DFT results

We ran GFN1-xTB (tight binding) on 2H-CSi (wurtzite starting geometry) and found that its total-energy difference E − E_P3m1 is 28.67 meV/atom. We ran PBEsol on SSeZn2 in R3m and found that its total-energy difference E − E_P3m1 is -1.71 meV/atom. When CMo in P63/mmc is calculated with PET-MAD-S 1.6 (machine-learned potential), the total-energy difference E − E_P3m1 is -245.0 meV/atom. When 4H-ZnS in P63mc is calculated with PBEsol (remark: doubtful: it includes the strain energy of another functional's geometry), the total-energy difference E − E_P3m1 is 0.82 meV/atom. When zinc-blende GeSi in F-43m is calculated with LDA (remark: doubtful: it includes the strain energy of another functional's geometry), the total-energy difference E − E_P3m1 is -10.35 meV/atom. When HgMgSe2 in P63mc is calculated with r2SCAN+rVV10 (remark: doubtful: it includes the strain energy of another functional's geometry), the total-energy difference E − E_P3m1 is 5.66 meV/atom. We ran SevenNet-0 (machine-learned potential) on O3ScY in Pm-3m and found that its total-energy difference E − E_P3m1 is 374.2 meV/atom. When CdS2Zn in R3m is calculated with WC, the total-energy difference E − E_P3m1 is -0.74 meV/atom. When NaNbO2 in P63/mmc is calculated with SCAN (remark: doubtful: it includes the strain energy of another functional's geometry), the total-energy difference E − E_P3m1 is -618.3 meV/atom. When Ge2Si in I4/mmm is calculated with PBE+SOC (remark: doubtful: it includes the strain energy of another functional's geometry), the total-energy difference E − E_P3m1 is 406.5 meV/atom. When MgZn2O3 in P-3m1 is calculated with rigid-ion Morse (force field), the total-energy difference E − E_P3m1 is -82.83 meV/atom. We ran PET-OMat-S (machine-learned potential) on RuNi in R-3m and found that its total-energy difference E − E_P3m1 is 23.15 meV/atom. When NaSbTe2 in P4/mmm is calculated with PET-OMat-S (machine-learned potential), the total-energy difference E − E_P3m1 is -14.08 meV/atom. We ran PBE on ZrNbN2 in P4/mmm (remark: doubtful: it includes the strain energy of another functional's geometry) and found that its total-energy difference E − E_P3m1 is -420.8 meV/atom. We ran PBEsol on GeSn in P63mc and found that its total-energy difference E − E_P3m1 is -35.44 meV/atom. We ran PBE+D3 on Ga2AsBi in R3m (remark: doubtful: it includes the strain energy of another functional's geometry) and found that its total-energy difference E − E_P3m1 is -16.65 meV/atom. When γ-AlTi in P4/mmm is calculated with MEAM (force field), the total-energy difference E − E_P3m1 is -264.6 meV/atom. We ran MACE-MPA-0 (machine-learned potential) on Ge2Sn in I4/mmm (remark: doubtful: it relaxed to a cell whose proportions differ from the given one's by over 8%) and found that its total-energy difference E − E_P3m1 is 179.4 meV/atom. We ran MS2 on Si2Sn in I4/mmm (remark: doubtful: it includes the strain energy of another functional's geometry) and found that its total-energy difference E − E_P3m1 is 323.2 meV/atom. When ScAlN2 in I41/amd is calculated with revPBE (remark: doubtful: it includes the strain energy of another functional's geometry), the total-energy difference E − E_P3m1 is 11.28 meV/atom.